Computed values

According to r2SCAN meta-GGA, I trapped at a vacancy in Ir (space group Fm-3m, no. 225) (remark: not checked against measurements; the small cell strains the interstitial, raising its energy) has a log10 of the vacancies per host atom needed to trap half of the I (100 °C) of -129.9, a log10 of the vacancies per host atom needed to trap half of the I (400 °C) of -72.6 and a log10 of the vacancies per host atom needed to trap half of the I (800 °C) of -46.0.
At the r2SCAN+rVV10 on rescaled r2SCAN geometries level, I trapped at a vacancy of Sc in ScAl3 (space group Pm-3m, no. 221) (remark: not checked against measurements; the small cell strains the interstitial, raising its energy) shows a log10 of the vacancies per host atom needed to trap half of the I (100 °C) of -35.3, a log10 of the vacancies per host atom needed to trap half of the I (400 °C) of -20.0 and a log10 of the vacancies per host atom needed to trap half of the I (800 °C) of -12.9.
According to RPBE on rescaled r2SCAN geometries, I trapped at a vacancy of Cu in Al2Cu (space group I4/mcm, no. 140) (remark: not checked against measurements; the small cell strains the interstitial, raising its energy) has a log10 of the vacancies per host atom needed to trap half of the I (100 °C) of -25.8, a log10 of the vacancies per host atom needed to trap half of the I (400 °C) of -14.6 and a log10 of the vacancies per host atom needed to trap half of the I (800 °C) of -9.4.
At the PBEsol on rescaled r2SCAN geometries level, I trapped at a vacancy of Ti in TiN (space group Fm-3m, no. 225) (remark: not checked against measurements; the small cell strains the interstitial, raising its energy) shows a log10 of the vacancies per host atom needed to trap half of the I (100 °C) of -69.1, a log10 of the vacancies per host atom needed to trap half of the I (400 °C) of -38.4 and a log10 of the vacancies per host atom needed to trap half of the I (800 °C) of -24.2.